First-principles data

| Compound | System | Method | Remark | ε(0/-2) − E_VBM, a-Si3N4 [eV] |
|---|---|---|---|---|
| interstitial O near the interface of SiO2 on Si3N4 | 1.4 Å into the amorphous Si3N4 from interface 2, bonded to 2 Si at charge +2, bonded to 2 Si at charge -2 | r2SCAN | one site in one model; the glass itself may hold the carrier; its depth differs with its charge; the same calculation in HSE06 missed its lab check | 0.65 |